Computed values

HSE06 gives a pair made of an interstitial hydrogen atom and a carbon-for-oxygen substitution in bixbyite indium oxide (#206) (total magnetization (μB): 0 for q = +3, 1 for q = +2, metastable minimum for q = +3) (remark: it has rearranged away from the named sites; one charge is never the lowest (negative U); from an extrapolated curve; such values missed their lab check) a Franck–Condon shift d$_{FC}$ in charge state +2, from the geometry of charge state +3 of 1.34 eV and a S (q = +2, from the q = +3 geometry) of 43.